Formula & Space group & Functional & Heat of formation [eV/atom] & measured \\
\hline
BeGeF4 & P4/n & r2SCAN+rVV10 & -2.80 & - \\
Mn$_3$VO$_6$ & Ia-3, no. 206 & r2SCAN+U & -2.17 & - \\
Y$_2$Ta$_3$Si$_2$B$_2$ & P2$_1$/c, no. 14 & DFT-PBE & -0.54 & - \\
FePdOCl3 & Pm & r2SCAN+U+rVV10 & -0.90 & - \\
LuAuAl2 & Cmcm & DFT (r2SCAN) & -0.68 & - \\
BaMg$_2$As$_2$ & Pnma, no. 62 & DFT (r2SCAN) & -1.12 & - \\
indium monochloride & R3m, no. 160 & r2SCAN+rVV10 & -0.88 & InCl (P213): formation enthalpy -44.5 kcal/mol, or -0.965 eV/atom (298 K) \\
K$_2$NaCuGe$_4$ & Pmmn, no. 59 & DFT-PBE & -0.16 & - \\